1. Ca3MgPd8 (No. 1): r²SCAN unit cell dimension a 5.375 Å, b-axis length 5.375 Å, c 9.322 Å
2. In5Al2PAs6 (No. 44), Sn substituting for In (Sn(In)) (site 2 of 5), 1 in 10: r²SCAN unit cell dimension a 4.219 Å, b-axis length 4.218 Å, c 42.01 Å, mean dopant-site bond length (CN = 4) 2.684 Å, per-atom volume change ΔV/V0 1.198 %